Calculated properties

Ra2MgTeO6 (R-3m) by DFT-r2SCAN => net spin moment 0.00 μ_B/atom
NaMnF3 (P1) by DFT-r2SCAN => net spin moment 0.75 μ_B/atom
Ba2YbI6 (P-62m) by r2SCAN+rVV10 => net spin moment 0.00 μ_B/atom
CsCaMgCl5 (C2/c) by r2SCAN+rVV10 => net spin moment 0.00 μ_B/atom
CsGeCl3 (Ama2) by HSEsol => net spin moment 0.00 μ_B/atom
CaGd2Te2S2 (R-3m) by r2SCAN+D3 => net spin moment 0.00 μ_B/atom
K2NaVF6 (Fm-3m) by DFT-r2SCAN (remark: the magnetic order is undecided) => net spin moment 0.20 μ_B/atom
UO2Cl2 (I4/mmm) by r2SCAN+rVV10 => net spin moment 0.00 μ_B/atom